CsRbAg6Se4 (Cm, no. 8) | revTPSS (remark: doubtful: it includes the strain energy of another functional's geometry) | E_mix (ref. CsAg3Se2 and RbAg3Se2, both C2/m) 1.418 meV atom⁻¹